Simulation summary

- AgInS4Si (#82): an optimally tuned hybrid (PBE-based, with a spin-orbit correction) computed Eg,dir − Eg,fund (OT hybrid functional) 0.35 eV